{"compound": "IrRh2Sc", "space_group": "#65", "method": "r2SCAN meta-GGA", "heat of formation [eV/atom]": -0.57}